| Formula | Symmetry | Method | Result |
|---|---|---|---|
| CuAl | P21/m | r2SCAN meta-GGA | C46 -4.8 GPa |
| ZnBa2Si2O7 | C2/c | r2SCAN meta-GGA | C46 -9.3 GPa |
| RuGa2BiO8 | Cmmm | r2SCAN meta-GGA | C11 450 GPa; C12 39.0 GPa; C13 98.3 GPa; C22 336 GPa; C23 189 GPa; C33 416 GPa |
| Sr4Si23 | Pm-3n | r2SCAN meta-GGA | C11 149 GPa; C12 53.2 GPa; C44 48.9 GPa |
| WV2Ge6 | C222 | r2SCAN meta-GGA | C44 116 GPa; C55 121 GPa; C66 113 GPa |
| C4H14CaN2O7 | P-1 | r2SCAN+rVV10 | C44 8.1 GPa; C55 8.8 GPa; C66 4.3 GPa; C14 1.6 GPa; C15 2.2 GPa; C16 0.9 GPa |
| Pd4Hf3As4 | Pm | r2SCAN meta-GGA | C44 54.1 GPa; C55 50.9 GPa; C66 71.7 GPa; C15 2.2 GPa; C25 1.5 GPa; C35 6.1 GPa |
| RuCo2Mn3As3 | Amm2 | r2SCAN meta-GGA | C44 72.5 GPa; C55 53.1 GPa; C66 54.0 GPa |
| TaVGaC | P-3m1 | r2SCAN meta-GGA | C11 328 GPa; C12 91.2 GPa; C13 154 GPa; C33 300 GPa; C44 149 GPa; C14 -9.1 GPa |
| monoclinic GdAl3B4O12 | C2 | r2SCAN meta-GGA | C44 70.0 GPa; C55 117 GPa; C66 114 GPa; C15 28.0 GPa; C25 51.4 GPa; C35 40.1 GPa |
| GaPt3Ba2 | Pmm2 | r2SCAN meta-GGA | C44 17.9 GPa; C55 22.2 GPa; C66 28.3 GPa |
| filled skutterudite Ru4SrP12 | - | r2SCAN meta-GGA | C11 286 GPa; C12 106 GPa; C44 110 GPa |